Within PBEsol on HSE06 geometries, Hf on Al's site in alpha-Al2O3 (R-3c) (charge 0, spin 1/2, about C3 symmetry, nucleus: Al with 6 O at 1.86 to 2.00 Å, 2.78 Å from the atom with the most spin) (remark: the isotropic part lacks core polarization) is found to have an a_iso(²⁷Al) of 2.25 MHz and a ²⁷Al anisotropic hyperfine constant b (A∥ = a + 2b) of 1.27 MHz.